Task: estimate the r2SCAN meta-GGA result for the (100) surface of beta-BiFeO3 [Pnma] (5.5 Å film) (remark: not the ground state).
Answer: electron affinity (EA) 4.3 eV

Q: What does DFT-LDA give for the (11-20) surface plane of IrMgRbCl6 [P312] (9.4 Å film)?
A: The electron affinity (EA) is 5.5 eV.

Task: estimate the HSE06 hybrid DFT result for the (010) surface plane of Ga3N2P [Cmc2_1] (8.8 Å film).
Answer: electron affinity (EA) 3.4 eV

Task: estimate the DFT-LDA result for the (010) surface of Zn3Se2Te [Cc] (18.4 Å film).
Answer: electron affinity (EA) 4.2 eV

Q: What does HSE06 hybrid DFT give for the (010) surface plane of Be2MgSe3 [Cc] (17.3 Å film)?
A: The electron affinity (EA) is 2.8 eV.

Q: What does DFT (PBEsol) give for the (10-10) surface plane of LaNaSe2 [R-3m] (12.5 Å film)?
A: The electron affinity (EA) is 3.0 eV.

Task: estimate the HSE06 hybrid DFT result for the (010) surface plane of InCdAgS3 [Cm] (8.1 Å film).
Answer: electron affinity (EA) 4.1 eV

Q: What does r²SCAN+D3(BJ) give for a 2D form of Mg2SeI2 [R-3m] (2 layers)?
A: The electron affinity (EA) is 3.2 eV.

Q: What does HSE06 hybrid DFT give for the (110) surface plane of Al2Se3 [Imm2] (7.3 Å film)?
A: The electron affinity (EA) is 3.5 eV.

Task: estimate the DFT-LDA result for a sheet of Re2S3Se [P-1] (2 layers).
Answer: electron affinity (EA) 4.8 eV

Task: estimate the HSE06 hybrid DFT result for the (001) surface plane of SnCr4S8 [F-43m] (5.0 Å film).
Answer: electron affinity (EA) 4.8 eV

Task: estimate the DFT (PBEsol) result for the (001) surface of Ba2MgO3 [C2/c] (6.2 Å film).
Answer: electron affinity (EA) 1.6 eV